First-principles data

## NiPt4Fe5 [#47], +1.2% biaxial strain in the (001) plane
r2SCAN results
magnetic moment: 1.81 μB per atom

## SnHfFeLiO6 [#146]
TASK results
remark: not the ground state
magnetic moment: 0.50 μB per atom